DFT results

1. Ag2AuIn [P3m1]: LDA electronic density of states near the Fermi level (within about 0.2 eV) 0.217 states/eV per atom, mean Fermi speed 11.23 10⁵ m/s
2. fluorite-type niobium dihydride: RPBE electronic density of states near the Fermi level (within about 0.2 eV) 0.325 states/eV per atom, mean Fermi speed 5.507 10⁵ m/s, isotropically averaged Drude plasma energy 5.994 eV, direction-averaged ρλ 8.104 10⁻¹⁶ Ω m²